ZrZn (P4/mmm) by WC (remark: doubtful) -> mean magnitude of the group velocity on the Fermi surface 2.935 10⁵ m/s, orientationally averaged unscreened plasma frequency 1.931 eV, intraband plasma energy for polarisation parallel to the basal plane 1.934 eV, c-axis unscreened plasma energy 1.923 eV, bulk resistivity × MFP, directional mean 53.10 10⁻¹⁶ Ω m², basal-plane resistivity scaling figure of merit (ρ0λ) 52.93 10⁻¹⁶ Ω m²
Cu2InGa (P4/mmm) by GGA-PBEsol (remark: doubtful) -> mean magnitude of the group velocity on the Fermi surface 8.602 10⁵ m/s
SrMgAu₂ (P4/mmm) by HSE (remark: doubtful) -> mean magnitude of the group velocity on the Fermi surface 8.403 10⁵ m/s
InAs (P4/nmm) by r2SCAN+rVV10 -> mean magnitude of the group velocity on the Fermi surface 3.985 10⁵ m/s